Simulation summary

[HSE06 hybrid DFT] Ba2SrNBi (space group P4/mmm) (remark: doubtful): calculated maximum bandgap in the neighbourhood of the Fermi energy = 0.257 eV
[DFT (PBEsol)] Y5InTe4 (space group I4/m), (100) face, 9.6 Å film: work function φ = 3.19 eV
[DFT (PBEsol)] Na2MgCoF6 (space group R3): second-order elastic constant C44 = 34.69 GPa, highest Gamma-point phonon wavenumber of the calculated cell = 499.7 1/cm, maximum local spin moment = 2.621 μB, Poisson's ratio ν_H in the Hill approximation = 0.316, speed of sound (longitudinal, polycrystalline) = 5.862 km/s, isotropic aggregate V_S = 3.039 km/s
[HSE06 hybrid DFT] Sc2LiGa2 (space group P4/mbm): calculated electronic band gap = 0.00 eV
[HSE06 hybrid DFT] Ta4CoP (space group P4/mcc), neutral H interstitial, 24-atom cell: density of states within about 0.4 eV of the Fermi energy = 0.421 states/eV per atom
[DFT (PBEsol)] KCuFCl2 (space group I4/mcm), (100) face, 10.5 Å film: density of states within about 0.2 eV of the Fermi energy = 0.226 states/eV per atom
[TASK] GaAl4N5 (space group I-4) (remark: doubtful): electron effective mass = 0.37 m₀
[r2SCAN+D3(BJ)-ATM] Sr2CuOsO6 (space group I4/m), (100) face, 5.3 Å film (remark: doubtful: it includes the strain energy of another functional's geometry): surface energy = 0.87 J m-2
[PET-OMat-S (machine-learned potential)] YCu4Al2 (space group I4/mmm) (remark: without LO-TO splitting): highest phonon wavenumber at q = 0 (without LO–TO splitting) = 461 1/cm
[LDA (VWN)] MgAu6 (space group P4/mmm), substitutional In impurity at the Au site (8-fold site), 1 in 24: density of states within about 0.4 eV of the Fermi energy = 0.296 states/eV per atom
[DFT (PBEsol)] MnFe2Ga (space group Immm), (010) face, 6.0 Å film: surface energy = 2.35 J m-2
[optB88-vdW] TlAsTe2 (space group R3m), (11-20) surface, 6.2 Å film (remark: doubtful: it includes the strain energy of another functional's geometry): surface energy = 0.41 J m-2
[rVV10] W2NCl8 (space group P-1), substitutional F impurity at the Cl site (site 4 of 4), 1 in 24: substitution energy E_sub = -1.83 eV
[r2SCAN meta-GGA] ScAuSn (space group P6_3mc), (10-10) face, 11.8 Å film: density of states within about 0.2 eV of the Fermi energy = 0.403 states/eV per atom
[HSE03] BaNiRuGe2 (space group I-4m2), (100) surface, 8.1 Å film: work function φ = 3.43 eV
[DFT-LDA] Rh6CoNiAl8 (space group I4/mmm): density of states within about 0.4 eV of the Fermi energy = 0.383 states/eV per atom